When the Co3SnBi (001) surface in Pnma is calculated with r²SCAN (remark: on (001), next to Co), the barrier to splitting gaseous CO2 in r2SCAN is 1.05 eV and the energy of CO2's fragments side by side in r2SCAN is -0.55 eV.

We ran r²SCAN on the Li2Ni4GeSi (001) surface in Pmmn (remark: on (001), C next to Ni, O to Li and Ni) and found that its barrier to splitting gaseous CO2 in r2SCAN is 0.35 eV, its barrier to splitting adsorbed CO2 in r2SCAN is 0.97 eV, its transition-state energy for splitting CO2 in r2SCAN is 0.35 eV and its energy of CO2's fragments side by side in r2SCAN is -1.12 eV.

We ran r²SCAN on the Li4Rh4Pd4Pt4Ge3Si3 (100) surface in C2/m (remark: on (100), C next to Pt, O to Pd and Si) and found that its barrier to splitting gaseous CO2 in r2SCAN is 0.32 eV, its barrier to splitting adsorbed CO2 in r2SCAN is 0.65 eV, its transition-state energy for splitting CO2 in r2SCAN is 0.32 eV and its energy of CO2's fragments side by side in r2SCAN is -0.49 eV.

We ran r²SCAN on the Pt2CuAl (111) surface in P4/mmm (remark: on (111), C next to Pt, O to Al and Cu) and found that its barrier to splitting gaseous CO2 in r2SCAN is 0.54 eV, its barrier to splitting adsorbed CO2 in r2SCAN is 0.83 eV and its transition-state energy for splitting CO2 in r2SCAN is 0.54 eV.

We ran r²SCAN on the LiPd4GeSi (112) surface in P4/mmm (remark: on (112), C next to Pd, O to Si) and found that its barrier to splitting gaseous CO2 in r2SCAN is 0.32 eV, its barrier to splitting adsorbed CO2 in r2SCAN is 0.64 eV and its transition-state energy for splitting CO2 in r2SCAN is 0.32 eV.

When the (10-10) surface of LiNi5Sn3 in P63/mcm is calculated with r²SCAN (remark: on the LiNiSn side of (10−10), with the saddle 0.86 eV below the gas), the barrier to splitting gaseous CO2 in r2SCAN is 0.00 eV.